{"formula": "trigonal sodium rhodium sulfide (NaRhS2)", "sg": "P-3m1", "case": "(10-10) facet, slab thickness = 9.3 Å", "xc": "rev-vdW-DF2", "remark": "doubtful: it includes the strain energy of another functional's geometry", "surface formation energy [J m⁻²]": 0.94}
{"formula": "orthorhombic NbW4Mo2 intermetallic", "sg": "Fmm2", "case": "(100) facet, slab thickness = 7.9 Å", "xc": "HSE06 hybrid DFT", "remark": "doubtful: it includes the strain energy of another functional's geometry", "surface formation energy [J m⁻²]": 4.00}
{"formula": "rhombohedral lithium zinc nitride (Li4ZnN2)", "sg": "R-3m", "case": "(11-20) facet, slab thickness = 7.2 Å", "xc": "HSE06 hybrid DFT", "ionization potential (IP) [eV]": 4.38}
{"formula": "tetragonal Sc5Ru4Ga intermetallic", "sg": "P4/mmm", "case": "neutral V_Sc (site 3 of 3), 40-atom host supercell, chemical potentials taken from the elemental phases", "xc": "r2SCAN meta-GGA", "E_f [eV]": 3.54}
{"formula": "In2Ga2P3Sb", "sg": "P1", "xc": "HSE06 hybrid DFT", "calculated maximum bandgap in the neighbourhood of the Fermi energy [eV]": 0.479, "calculated E_LUMO − E_HOMO [eV]": 0.479}
{"formula": "trigonal MgYNi2Ga2 intermetallic", "sg": "P-3m1", "case": "(10-10) facet, slab thickness = 14.4 Å", "xc": "vdW-DF2", "vacuum work function [eV]": 4.69}
{"formula": "rhombohedral yttrium platinum aluminum germanide (Y2PtAl6Ge4)", "sg": "R-3m", "case": "Si_Ge (7-fold site), 1 in every 16 substituted", "xc": "r²SCAN+rVV10", "remark": "doubtful: it includes the strain energy of another functional's geometry", "substitutional energy [eV]": 0.27}
{"formula": "tetragonal magnesium cadmium zinc sulfide (Mg3Cd3Zn2S8)", "sg": "P-4", "case": "neutral Zn_i, 32-atom host supercell, chemical potentials taken from the elemental phases", "xc": "HSE06 hybrid DFT", "remark": "doubtful: it includes the strain energy of another functional's geometry", "E_f [eV]": 3.05}
{"formula": "rhombohedral Ca2PBr", "sg": "R-3m", "xc": "MACE-MPA-0 (machine-learned potential)", "V/N [Å³ per atom]": 28.3}
{"formula": "In3NP2", "sg": "Cm", "case": "neutral N vacancy (site 1 of 2), 36-atom cell, from the pure elements", "xc": "SCAN+rVV10", "remark": "doubtful: it includes the strain energy of another functional's geometry", "E_f [eV]": 1.20}
{"formula": "tetragonal CaSO4", "sg": "I41/a", "case": "neutral V_S, 24 atoms/cell", "xc": "r²SCAN+D3(BJ)", "net magnetic moment of the simulation cell (spin only) [μB]": 2, "maximum site-projected spin moment [μB]": 0.425}
{"formula": "tetragonal Ti2Ga5 intermetallic", "sg": "P4/mbm", "xc": "PET-OMat-S (machine-learned potential)", "single-crystal elastic constant C44 [GPa]": 62.63, "Hill-averaged Poisson ratio": 0.252, "longitudinal sound velocity v_l (polycrystalline) [km s⁻¹]": 4.940, "transverse elastic wave velocity in the polycrystal [km s⁻¹]": 2.843, "elastic Debye temperature θ_D [K]": 366.6}
{"formula": "B19 TiPd (100)", "sg": "Pmma", "case": "slab thickness = 13.6 Å", "xc": "r2SCAN meta-GGA", "vacuum work function [eV]": 4.16}
{"formula": "tetragonal Sc4RhPd3 intermetallic", "sg": "P4/mmm", "case": "(110) facet, slab thickness = 6.8 Å", "xc": "PET-MAD-S 1.6 (machine-learned potential)", "surface formation energy [J m⁻²]": 1.42}
{"formula": "hafnium zinc carbide (Hf2ZnC)", "case": "(10-10)-oriented film, roughly 8 angstroms thick, using the ordered phase's crystallographic axes, outermost zinc atoms replaced by lead", "xc": "HSE06 hybrid DFT", "calculated band gap [eV]": 0.00}
{"formula": "orthorhombic zinc gallium oxide (ZnGa2O4)", "sg": "Imma", "case": "neutral V_Ga (4-fold site), 28 atoms/cell", "xc": "HSE06 hybrid DFT", "calculated maximum bandgap in the neighbourhood of the Fermi energy [eV]": 1.203, "calculated E_LUMO − E_HOMO [eV]": 0.000, "net magnetic moment of the simulation cell (spin only) [μB]": 3, "maximum site-projected spin moment [μB]": 0.567}
{"formula": "tetragonal strontium bismuth oxide (Sr7Bi3O2)", "sg": "I4/mmm", "case": "Pb_Sr (site 3 of 3), 1 in every 14 substituted", "xc": "HSE12", "N(E) within ~0.4 eV of E_F [states/eV per atom]": 0.195}
{"formula": "hexagonal calcium gold arsenide (CaAuAs)", "sg": "P-6m2", "case": "(11-20) facet, slab thickness = 15.2 Å", "xc": "HSE06 hybrid DFT", "calculated band gap [eV]": 0.00}
{"formula": "tetragonal lanthanum ruthenium antimonide (LaRu2Sb2)", "sg": "I4/mmm", "xc": "PBEsol+DMFT", "max. long-lived d moment (PM state) [μB]": 0.076, "max. d-shell μ_inst [μB]": 1.442, "m*/m_band": 1.105}
{"formula": "SrCu2O3", "sg": "Pmmn", "case": "Ca substituting for Sr, 1 in 8", "xc": "r2SCAN meta-GGA", "N(E) within ~0.4 eV of E_F [states/eV per atom]": 0.298}
{"formula": "trigonal scandium aluminum silicide (ScAl2Si2)", "sg": "P-3m1", "xc": "DFT-LDA", "N(E) within ~0.2 eV of E_F [states/eV per atom]": 0.373}
{"formula": "Cu2ZrTe3", "sg": "C2/m", "xc": "DFT (PBEsol)", "N(E) within ~0.4 eV of E_F [states/eV per atom]": 0.152}
{"formula": "orthorhombic Ta2WMo2 intermetallic", "sg": "Fmm2", "case": "(010) facet, slab thickness = 4.6 Å", "xc": "r²SCAN+SOC", "surface formation energy [J m⁻²]": 2.91}
{"formula": "tetragonal Sc3In2Al intermetallic", "sg": "P4/mmm", "xc": "r2SCAN meta-GGA", "N(E) within ~0.4 eV of E_F [states/eV per atom]": 0.757}